Se8 Ti5 Tl1 (space group C2/m, No. 12) (at 3 GPa) was studied in DFT (LDA), where its mean density of states in a window of roughly ±0.4 eV centred on EF equals 0.620 states/eV per atom.